Calculated properties

Task: estimate the TASK result for alpha-CsPbBr<sub>3</sub>.
Answer: electron effective mass 0.25 m_e